compound; symmetry; functional; result
Na4LiBiO5; C2/m; r2SCAN shifted to the HSE06 gap; "n(589 nm) for E ⊥ bc 1.90; nb(589 nm) 1.93; c-axis refractive index at 589 nm 1.99"
Y3Ag5Al6; Immm; DFT (r2SCAN); formation energy per atom -0.37 eV per atom